Calculated properties

We ran r2SCAN on a Ga atom (bonded to 5 O; 3.84 Å from the defect) at interstitial H (charge -1; as H on metal; nearest metals Ga at 1.5 Å, Ga at 2.6 Å, Ga at 2.6 Å, Ga at 2.7 Å and Ga at 3.4 Å) in amorphous Ga2O3 (remark: not checked against measurements; a learned potential made the glass; usually not the lowest form at this charge; without the cell's charged background, about 0.2 eV higher per unit of positive charge; with the core hole its sign may differ) and found that its initial-state Ga 1s core-level shift (CLS) from the mean Ga binding energy in the defect-free film is 0.06 eV and its initial-state Ga 1s core-level shift (CLS) from the same atom's binding energy in the pristine structure is -0.01 eV.
When manganese at an interstitial site (Mn_i) in zinc-blende Si0.5Ge0.5 (an ordered alloy, charge +1, spin 2, about C3v symmetry, nucleus: Ge with 4 Si at 2.39 to 2.40 Å, 4.9 Å from the atom with the most spin, mean of 3 alike) is calculated with r²SCAN on HSE06 geometries, the integrated spin magnetization in the atom's Voronoi volume is 0.018 electrons.
We ran HSE06 on interstitial Ni in cubic BAs in F-43m (in the lowest form on its migration path) (remark: not checked against measurements) and found that its diagonal component of the isotropic elastic dipole tensor, P11 = P22 = P33 (charge state 0, positive for lattice expansion) is 7.1 eV.
When an O atom (neighbours Ga at 1.84 Å (which has 4 O), In at 2.08 Å (5 O), In at 2.14 Å (5 O); 3.66 Å from the defect) at an O vacancy (charge +2; the missing O was bonded to 1 In and 2 Ga; nearest metals Ga at 1.7 Å, Ga at 1.8 Å, In at 2.1 Å, Ga at 2.9 Å and Ga at 3.2 Å) in amorphous InGaO_x (In/Ga = 1/1) (smeared by 1 eV, energy axis anchored to the peak position measured for ZnO) is calculated with r²SCAN with half a core hole (remark: such values missed their lab check; a learned potential made the glass; includes a lasting rearrangement of the glass), the O K-edge absorption onset at a cross section of 0.25 Mb is 531.93 eV, the absorption-weighted mean photon energy ⟨E⟩ at the O K edge from 528 to 548 eV is 538.73 eV, the 1st peak energy in O K-XANES (of 3 peaks) is 533.5 eV, the E_peak (O K-edge XAS, 2nd of 3 peaks) is 536.0 eV and the photon energy at the 3rd of 3 O K-edge absorption maxima is 539.8 eV.